Formula & Space group & Method & Result \\
\hline
Ag2CuSbS4 & I-42m & HSE06 & HSE06 bulk modulus 54 GPa; shear modulus (HSE06) 19 GPa; HSE06 Young's modulus 49.9 GPa \\
monoclinic BaTe$_{4}$Th & #12 & r2SCAN+rVV10 & formation energy per atom -1.5 eV per atom \\
SrHgSn & P63mc & HSE06 with spin-orbit coupling & SOC-induced band gap narrowing (HSE06) 0.00 eV \\
triclinic Bi$_{7}$O$_{18}$Ta$_{3}$ & #1 & derived from G0W0@HSE06 & G0W0 correction to the HSE06 band gap 0.55 eV \\